compound; system; theory; remark; passivation reaction energy (negative if exothermic) exchanging atoms with Si and α-Ga (Fermi level at mid-gap of GaAs) [eV]
Ga dangling bond (backed by two As and one O) with Si in place of the Ga near the interface of Al2O3 on Ga-terminated GaAs(001); 0.7 Å into the GaAs from interface 1, its upper cation-terminated (001) face against Al2O3; r2SCAN meta-GGA; "one site in one model; not checked against measurements"; 0.62